DFT results

ωB97X-D3(BJ) predicts that the transition state for the gas-phase protolysis reaction WOF4 + H2O2 → WO(OOH)F3 + HF (reaction path with 2S+1 = 1) has a r_H–F (forming bond) of 1.17 Å and a H–F Mayer bond order (forming bond) of 0.47. rev-vdW-DF2//r²SCAN+rVV10 gives the reaction Hf* + 4 F* + 2 H(Me2amd)(g) → Hf vacancy + HfF2(Me2amd)2(g) + 2 HF(g) (Me2amd = N,N'-dimethylacetamidinate) at a top Hf atom (originally bonded to 6 F; already out on the surface, 6.3 Å from its lattice site) on fluorinated m-HfO2(-111) with 18.3 F/nm² (surface: rebuilt, cell area: 1.31 nm²) (remark: r2SCAN+rVV10 missed its lab check on which materials etch; the surface has many rebuilt forms, and lower ones may exist; the surface is metastable, as it has a lower form) an overall ΔE per removed atom of 2.73 eV. PBEsol at r²SCAN's lattice gives Si on La's site next to Sr on La's site in hexagonal La2O3 [P-3m1] (charge 0, C1 but nearly Cs symmetry, local vibrational mode: the 2nd highest of 4) (remark: its lab check passed, but had no case like this) a harmonic wavenumber ν̃ of 825 cm-1. hybrid DFT (HSE06) gives antimony-site potassium (KSb) in antimonselite (Sb2Se3) (4c Wyckoff site, 6 Se neighbors, mean distance 2.95 Å) (remark: a further charge may be stable) a max. stable charge state q of 0.00 e and a q_min (lowest stable charge state) of -2 e. DFT (r2SCAN) predicts that an O atom (bonded to 4 Zn; 2.97 Å from the defect) at an O vacancy holding one H (charge +1; as H on metal; the missing O was bonded to 4 Zn; nearest metals Zn at 1.9 Å, Zn at 2.0 Å, Zn at 2.1 Å, Zn at 2.7 Å and Zn at 3.4 Å) in a-InZnO (In:Zn = 1:3) (remark: such values missed their lab check; a learned potential made the glass) has a ¹⁷O quadrupolar coupling constant C_Q of -2.70 MHz and a η (EFG) of 0.64. DFT (PBEsol) gives carbon substituted on a Si site at the CSL interface between C54-type TiSi2(001) and Ru(0001) (solute coverage of one atom per 0.79 nm², 1 surface cells matched to 3, twisted by 29.9°, Ru under 2% and 1.4% strain, shortest axis taken as a and longest as c) (remark: the same calculation in r2SCAN missed its lab check; an idealized interface, with no sites tried inside the Ru; may depend strongly on the coverage; the conductor would break within itself first) a Δ(2γ_int) per solute atom in the Rice-Wang model, solute on the Ru fracture surface (negative = embrittling) of -1.86 eV. HISS predicts that N_O near the a-SiO2/a-InGaZnO4 interface (6.5 angstroms inside the InGaZnO4 (amorphous) from interface 1) (remark: one site in one model; a metastable level in HSE06; the same calculation in HSE06 missed its lab check) has a (0/-1) charge transition level above the VBM of amorphous InGaZnO4 of 2.45 eV. hybrid DFT (HSE06) gives C on B's site next to Si on B's site in h-BN [P63/mmc] (at the measured lattice, charge +1, spin 1/2, about C1 symmetry, nucleus: B with 3 N at 1.41 to 1.51 Å, 2.62 Å from the atom with the most spin) (remark: in a test radical the isotropic part was over 25% off the all-electron value) a boron-11 hyperfine tensor eigenvalue closest to zero of -1.13 MHz, a ¹¹B principal hyperfine component A_2 (intermediate in magnitude) of -2.33 MHz, a boron-11 HFC principal value (largest in magnitude) of -3.57 MHz and a core spin-polarisation contribution to the ¹¹B Fermi contact term of -0.21 MHz.